Calculated properties

1. TiCoBe₂ in I4/mmm, #139: r²SCAN density 5.00 g/cm³, energy above competing phases 104 meV/atom, cohesive energy 4.46 eV/atom, states at Fermi level 0.42 per eV per atom
2. CdZnO2 in P-4m2: HSE calculated band gap 1.47 eV
3. Pb7Bi4Se13 in C2/m: derived from AMSET without the carriers' screening of phonons (r2SCAN's bands fitted to HSE06's, with spin-orbit coupling), and from the phonons' Boltzmann equation (r2SCAN+rVV10) peak figure of merit with electrons at 600 K for the lattice scaled from 300 K 0.36
4. MgHfS3 in R-3, (0001) surface: r²SCAN ionization potential 7.10 eV
5. Ga₂TeSe in R3m, #160: vdW-DF3-opt2 volume 27.7 Å³/atom
6. Zr₆CO₂ in P-31m, #162: r²SCAN density 6.71 g/cm³, energy above competing phases 71 meV/atom, cohesive energy 6.79 eV/atom, states at Fermi level 0.82 per eV per atom
7. Cu₂Pd₃O₅ in Cccm, #66, temperature: 300: Boltzmann equation in PET-MAD, on a structure that the potential relaxed and DFT didn't mean lattice thermal conductivity at 300 K by the Boltzmann equation in a learned potential 30.08 W/(m K), lattice thermal conductivity in its best direction at 300 K by the Boltzmann equation in a learned potential 33.78 W/(m K), lattice thermal conductivity in its worst direction at 300 K by the Boltzmann equation in a learned potential 24.44 W/(m K), ratio of the best direction's lattice thermal conductivity to the worst's at 300 K by the Boltzmann equation in a learned potential 1.38, mean lattice thermal conductivity with one isotope of each element at 300 K by the Boltzmann equation in a learned potential 31.42 W/(m K), mean width of the phonons, as a share of their frequency, at 300 K by the Boltzmann equation in a learned potential 0.86 %
8. InGa₂N₃ in Cmc2₁, #36: r2SCAN+rVV10 bulk modulus 180 GPa
9. Pd₈Pt₂Ga in C2/m, #12, (31-1) face: r²SCAN work function 5.00 eV
10. rock-salt yttrium monotelluride in Fm-3m, #225, (100) face: DFT-LDA surface energy 0.45 J/m2
11. ScTe₃ in Cmcm, #63: r2SCAN+rVV10 bulk modulus 48 GPa
12. Sr₃Nb₃Mo₄S₁₄F₃ in P1, #1: r²SCAN volume 20.1 Å³/atom